DFT results

Mg3Ta3N7 [R3] by HSE06 → magnetic moment 0.00 μB per atom
HgSO3F2 [P21/c] by HSE06+D3 → magnetic moment 0.00 μB per atom
ordered In0.25Ga0.75Te [P3m1] by r²SCAN+rVV10 → magnetic moment 0.00 μB per atom
Zn4PdO6 [C2/m] by HSE06 → magnetic moment 0.00 μB per atom